Calculated properties

compound & space group & functional & calculated band gap [eV] \\
\hline
CoRhTe4 & P21/c & HSE & 0.00 \\